DFT results

| crystal | symmetry | case | method | result |
|---|---|---|---|---|
| Au3Ge4La2Pd | C222 | substitutional Cd on the Au site (CdAu) (4-fold site), 1/9 substitution | r2SCAN | density of states within about 0.4 eV of the Fermi level 0.367 states/eV per atom |
| C3OSc8Se4 | R-3m | neutral H interstitial (H_i), 32-atom supercell | HSE06 | density of states within about 0.4 eV of the Fermi level 0.255 states/eV per atom |
| CCoLa2Mg | P4/mmm | substitutional P on the C site (PC), 1/6 substitution | HSE06 | density of states within about 0.4 eV of the Fermi level 0.541 states/eV per atom |
| Br5ClCs2Ir | I4mm | neutral vacancy on the Br sublattice (VBr) (site 1 of 2), 36-atom supercell | HSE06 | density of states within about 0.4 eV of the Fermi level 0.233 states/eV per atom; spin polarisation near the Fermi level -21.39 %; net spin moment of the cell 2.996 μB; largest spin moment on one atom 0.668 μB |